compound & space group & system & theory & remark & result \\
\hline
diffusion of the pair of substitutional Sb and a vacancy on Si sites in bulk fluorite NiSi2 & - & - & PBEsol & not checked against measurements & migration barrier E$_m$ 1.43 eV \\
baddeleyite (ZrO$_2$) & - & $\mathrm{F_{O}}$-$\mathrm{La_{Zr}}$ complex, charge +1, spin 1/2, on the O site with 3 Zr at a mean 2.09 Å, about C1 symmetry, nucleus: Zr with 7 O at 2.02 to 2.37 Å, 2.12 Å from the atom with the most spin & HSE06 & a lower, rearranged state exists; the isotropic part lacks core polarization & b(⁹¹Zr) (axial hf coupling, A∥ = a + 2b) -1.20 MHz \\
CH$_3$CH(CH$_3$)OH* decomposition to CH$_3$CH(CH$_2$)OH* and H* on the (110) face of molybdenum carrying 2.3 acetylacetonate groups per square nanometer & - & 1.75 nm² cell, acac: acetylacetonate & r²SCAN+rVV10//rev-vdW-DF2 & the same calculation in rev-vdW-DF2 missed its lab check on clean surfaces' barriers; the layer has a lower arrangement that the search missed & forward barrier E$_a$,fwd, referenced to the adsorbed reactant 0.79 eV \\
α-cristobalite SiO2(101) with 4.9 single silanols per nm² & - & band of the Si-O stretch of OH bonded to Si (mixed with the bend of OH bonded to Si; motion of the slab's own bonds; the 3rd highest in wavenumber of 3 such; one mode per cell) at the reacting site after the step O-H* + SiPh(OMe)3 → O-SiPh(OMe)2* + MeOH, 1.6 nm² cell & rev-vdW-DF2 & the product may have lower forms & average length of the bonds undergoing the stretching vibration 1.643 angstrom \\
a bilayer of ZrSSe (Se-Zr-S from the bottom) on ZrSSe (S-Zr-Se from the bottom) with its upper layer shifted 7/12 of the cell's long diagonal from AbC CaB stacking & - & sites lettered from the bottom, anions in capitals, AbC AbC is at 1/3 & r²SCAN+rVV10 & not checked against measurements & relative stacking energy (AbC AbC taken as zero) 29.00 meV per unit cell; vertical distance between the nearest atomic planes of adjacent layers 3.271 angstrom \\
aqueous cleavage of the Si-B bond of Si(OH)3-BH3⁻ (a cluster model of boron-doped silicon) by F⁻ & - & 3 additional explicit water molecules, 1 M etchant, dissociative pathway & r²SCAN-D4/SMD//B3LYP-D4 & this method missed its lab check; the change with temperature is unreliable; continuum solvation is poor at so high a charge & log10 of the per-bond transition state theory rate in s⁻¹ at 80 °C in 1 M etchant -7.7 \\
non-crystalline Ga-Zn oxide of metal composition Ga:Zn = 1:2 & - & nearest metal to an H on metal at an O vacancy holding one H (charge -1; with two electrons trapped on metals) & LAK ΔSCF on r²SCAN geometries & not checked against measurements; a learned potential made the glass; without the cell's charged background, about 0.2 eV higher per unit of positive charge; some sites may ionize in a larger cell; some sites include a lasting rearrangement of the glass; most sites are probably less stable than at charge +1 & mean Ga 2p core-level binding-energy shift over 10 Ga sites (relative to the Ga mean in the defect-free film) -0.09 eV; ΔE$_B$(Ga 2p) relative to the Ga average in the defect-free film (minimum of 10 Ga sites) -0.62 eV; ΔBE(Ga 2p) relative to the Ga mean in the defect-free film (max of 10 Ga sites) 0.65 eV; mean Zn 2p core-level binding-energy shift over 13 Zn sites (relative to the Zn mean in the defect-free film) -0.06 eV; ΔE$_B$(Zn 2p) relative to the Zn average in the defect-free film (minimum of 13 Zn sites) -0.32 eV; ΔBE(Zn 2p) relative to the Zn mean in the defect-free film (max of 13 Zn sites) 0.24 eV \\
the reaction Rh(acac)(CO)2* → Rh(CO)2* + acac* on Rh(111) precovered with 3.8 CO per nm² & - & 1.57 nm² cell, acac: acetylacetonate & optB88-vdW//rev-vdW-DF2 & the same calculation in rev-vdW-DF2 missed its lab check on clean surfaces' barriers & forward barrier E$_a$,fwd, referenced to the adsorbed reactant 1.08 eV; TS energy vs. gas-phase reactant -2.51 eV; ΔΔE_TS (covered − clean, each vs. gas phase) -0.22 eV \\
reaction Ni(dmap)2* → Ni(dmap)* + dmap* on Al-terminated NiAl(100) & - & dmap: 1-dimethylamino-2-propoxide & optB88-vdW//rev-vdW-DF2 & this method puts whole depositions too far uphill; a bond is so stretched that an adsorbate may be little more than its pieces & ΔE$_r$ (each adsorbed species calculated separately) -0.75 eV \\
C-doped rutile TiO$_2$ (1 C replacing Ti in 16 formula units) & - & stress-free, space group Cm, the ideal rutile cell's axes a ≤ b & r²SCAN+rVV10 & not checked against measurements; the cell is polar, so this may be a frozen ferroelectric's response; undoped rutile TiO2 comes out much too soft; includes local shifts around the defects & ionic contribution to the polarization based on formal charges 22.5 μC/cm2 \\
Mg interstitial in a-ZrSiO$_4$ & - & q = +2, cell-to-cell mean & r²SCAN+rVV10 on r²SCAN geometries & not checked against measurements; a learned potential made the glass & migration energy barrier to a distance of 10 Å, referenced to the lowest site 1.93 eV \\
HfZrO$_4$ & Pc & $\mathrm{N_{O}}$-$\mathrm{Sc_{Hf}}$ complex, polar orthorhombic phase, Hf and Zr in alternate (001) planes, charge +3, spin 1/2, on the O site with 2 Hf and 1 Zr at a mean 2.11 Å, about C1 symmetry, nucleus: Hf with 6 O at 2.05 to 2.23 Å and 1 N at 2.30 Å, 2.3 Å from the atom with the most spin & HSE06 & the isotropic part lacks core polarization & ¹⁷⁷Hf A-tensor eigenvalue of smallest magnitude -6.91 MHz; ¹⁷⁷Hf HFC principal value A$_{ii}$ (second largest in magnitude) -8.75 MHz; ¹⁷⁷Hf A-tensor eigenvalue of largest magnitude -9.81 MHz \\
FeCl$_2$(10$\bar{1}$4) surface & - & reaction Fe(TMEDA)* + 2 Cl* → Fe vacancy + FeCl2(TMEDA)(g) (TMEDA = tetramethylethylenediamine) at a top Fe atom (originally bonded to 5 Cl), 1.50 nm² surface cell & r²SCAN+rVV10 & not checked against measurements; includes a rearrangement of the surface; the vacancy's form may be peculiar to r2SCAN+rVV10 & energy change on desorption of the etch product 1.74 eV \\
reaction Ni(iPr-dad)2* → Ni(iPr-dad)* + iPr-dad* on Ni/Si-terminated NiSi(010) (axes b < a < c) & - & iPr-dad: 1,4-diisopropyl-1,4-diazabutadiene & rev-vdW-DF2 & the surface itself rearranges; the barrier may be far too high, as the path may not begin at the reactant's lowest pose; the saddle is mainly another motion than the bond's breaking & transition-state Ni–N bond length for the bond being broken 2.04 angstrom; imaginary frequency of the transition state (magnitude, rigid slab) 84 1/cm; net Bader charge of the adsorbate at the transition state -1.62 e; ZPVE correction to the forward barrier height -0.08 eV \\
amorphous oxide with a metal composition of In:Ga:Zn = 2:1:2 & - & O atom (bonded to 3 In and 1 Ga at 1.87 to 2.35 Å), non-defective cell, melt-quench realization 6 & r2SCAN & such values missed their lab check; a learned potential made the glass & nuclear quadrupole coupling constant C_Q of ¹⁷O -4.46 MHz; asymmetry parameter of the nuclear quadrupole interaction 0.67 \\
anatase TiO$_2$ & I4$_1$/amd & vanadium dopant on a Ti site, spin-polarized, total moment 0 μB at charge state +1 and 1 μB at charge state 0 & DD-r²SCAN & the host also self-traps holes; such values missed their lab check & emission linewidth at 0 K for hole capture by the 0 charge state 0.49 eV \\
wurtzite AlN & P63mc & Mn on Al's site, charge -1, spin 5/2, about C3v symmetry, nucleus: Al with 4 N at 1.84 to 1.91 Å, 3.12 Å from the atom with the most spin, mean of 6 alike & DD-PBE0 on HSE06 geometries & - & aluminum-27 nuclear quadrupole coupling eQV_zz/h -4.60 MHz; N↑ − N↓ in the atom's Voronoi cell 0.012 electrons \\
the reaction W(CH3)Br4* → WBr4* + CH3* on W(110) & - & - & RPBE//rev-vdW-DF2 & the saddle has no imaginary mode on a rigid slab; further bonds break past the saddle & forward barrier E$_a$,fwd, referenced to the adsorbed reactant 0.04 eV \\
Zn-substituted perovskite SrHfO$_3$ (1 Zn on Sr sites per 8 formula units) & - & relaxed to zero stress, space group Pm, pseudocubic a ≤ b ≤ c, monodomain at 0 K, strain clamped & r²SCAN+rVV10 with PBEsol's Born charges and ε∞ & this method missed its lab check & average total (electronic + ionic) dielectric constant 25.0; static dielectric constant along a 25.1; static permittivity ε$_b$ 25.1; static dielectric constant along c 24.7 \\
reaction BBr$_3$(g) + Si$_2$Cl$_6$(g) → BBr$_2$SiCl$_3$(g) + SiBrCl$_3$(g) & - & - & PW6B95-D3(BJ)//ωB97X-D3(BJ) & not checked against measurements & H(TS) − H(separated reactants) at 298 K on the singlet (S = 0) surface 210.4 kJ/mol \\
a (001) superlattice of perovskite SrTiO3 and SrHfO3 & - & 2 and 2 cation planes in turn, stress-free, space group Pmc21, pseudocubic axes a ≤ b & r²SCAN+rVV10 & this method missed its lab check; the cell is polar, so this may be a frozen ferroelectric's response; omits the quantum motion that keeps real SrTiO3 non-polar & soft-mode frequency ω$_s$ in the a direction 171 1/cm; soft-mode frequency ω$_s$ in the b direction 171 1/cm; wavenumber of the soft transverse optical phonon polarised along c 191 1/cm; a-axis soft-mode contribution normalized to the a-axis ionic dielectric constant 0.10; soft-mode fraction of the ionic dielectric constant along b 0.10; soft-mode dielectric strength normalised to the sum over all polar phonons (E ∥ c) 0.39 \\
Ru & P6$_3$/mmc & ordered alloy formed by replacing 1 out of every 16 Ru atoms with Pb, charge-neutral Ru$_{15}$Pb cell with P$\bar{6}$m2 symmetry, under [0001] uniaxial tensile stress, remaining stresses zero & r2SCAN & run without spin, though a magnetic state lies lower at the highest stress & length of the most stretched Ru–Ru bond at 10% tensile strain 2.899 angstrom; length of the most stretched Ru–Ru bond at 12.5% tensile strain 3.018 angstrom; length of the most stretched Ru–Ru bond at 15% tensile strain 3.112 angstrom; length of the most stretched Ru–Ru bond at 17.5% tensile strain 3.197 angstrom \\
the reaction Cu(hfac)(cod)* → Cu(CF3C(O)CC(CF3)O)(cod)* + H* on Al-terminated θ-CuAl2(001) precovered with 13.7 H per nm² & - & 1.83 nm² cell, cod: 1,5-cyclooctadiene, hfac: hexafluoroacetylacetonate & rev-vdW-DF2 & the surface itself rearranges; the layer rearranges into a higher form than its reference, and a lower one may exist; may include a further rebuilding of the surface & transition-state C–H bond length for the bond being broken 1.89 angstrom; imaginary frequency of the transition state (magnitude, rigid slab) 921 1/cm; ZPVE correction to the forward barrier height -0.22 eV \\
InGaZnO$_4$ (amorphous, low density, 5.53 g/cm³) & - & Ga atom (neighbours O at 1.83, 1.90 and 1.95 Å; H at 1.54 Å; nearest metal Ga at 2.71 Å; 1.54 Å from the defect) at interstitial H (charge -1; as H on metal; nearest metals Ga at 1.5 Å, Ga at 2.7 Å, Ga at 2.8 Å, Ga at 3.2 Å and Zn at 3.3 Å) & LAK on r²SCAN geometries & such values missed their lab check; a learned potential made the glass; usually not the lowest form at this charge; includes a lasting rearrangement of the glass & ⁷¹Ga quadrupolar coupling constant C_Q 32.9 MHz; asymmetry parameter of the nuclear quadrupole interaction 0.70 \\
bare GaSb(110) surface & - & etch step (*F)(*SbH)GaF2 → the surface without it + GaF3(g) (GaF3 leaving; once the site has reacted with 3 HF), 1.58 nm² surface cell & r²SCAN+rVV10 & - & ZPE correction to ΔE$_r$ to the separated products -0.03 eV \\
gaseous MoCl2Br2 & - & name: dibromodichloromolybdenum & binary-encounter-Bethe (BEB) theory on G0W0 levels//ωB97X-D3(BJ) & not checked against measurements & maximum total electron ionization cross section σ$_{max}$ 20.1 Å²; incident electron energy at maximum ionization cross section 66 eV \\
gaseous SiCl3(OMe) & - & name: trichloro(methoxy)silane & binary-encounter-Bethe (BEB) theory on Hartree-Fock orbitals with an ωB97M-V threshold & not checked against measurements & total electron impact ionisation cross-section at 12 eV 0.0596 Å² \\
[Pt(C$_2$HO$_4$)(H$_2$O)$_3$]⁺(aq) & - & square planar, singlet, ligand bound by 1 carboxyl O, protonated at carboxyl O; ligand, in any protonation state: oxalate & ωB97M-V/SMD//B3LYP-D4 with 12 explicit outer waters & - & combined IAO charge of all outer-sphere H2O molecules 0.41 e \\
amorphous indium niobium oxide (In:Nb = 5:1 in atomic ratio) with interstitial hydrogen & - & average over sites & HSE06 & a learned potential made the glass; probably too shallow; leaves out levels buried in the valence band, so may be too shallow & filled Kohn-Sham level of H relative to the conduction band minimum, charge -1 -2.38 eV \\
non-crystalline In-Zn oxide of metal composition In:Zn = 2:1 & - & O atom (bonded to 4 In at 2.13 to 2.28 Å), non-defective cell, melt-quench realization 5 & r2SCAN & such values missed their lab check; a learned potential made the glass & nuclear quadrupole coupling constant C_Q of ¹⁷O 2.39 MHz; asymmetry parameter of the nuclear quadrupole interaction 0.61 \\
amorphous oxide with a metal composition of In:Ga:Zn = 2:3:1 & - & O atom (bonded to 2 In and 1 Ga; to 2 In and 2 Ga without the defect; 2.41 Å from the defect) at an O vacancy (charge 0; the missing O was bonded to 1 In and 2 Ga; nearest metals Ga at 1.6 Å, In at 1.7 Å, Ga at 2.2 Å, Zn at 2.9 Å and In at 3.1 Å) & LAK on r²SCAN geometries & such values missed their lab check; a learned potential made the glass; the sign means little, as η is near 1 & nuclear quadrupole coupling constant C_Q of ¹⁷O -4.59 MHz \\
bare Pd(111) & - & Mo atom (bonded to 6 C, and to Pd of the surface) of intact adsorbed Mo(CO)6, coverage 0.95 per nm² & RPBE ΔSCF on r²SCAN+rVV10 geometries & not checked against measurements; at best metastable, as a reacted form is lower; less sure for a transition metal in a compound & vacuum-referenced Mo 3d5/2 binding-energy shift from Mo bonded to 6 C in gas-phase molybdenum hexacarbonyl (using the adsorbate-free surface's work function) -1.80 eV \\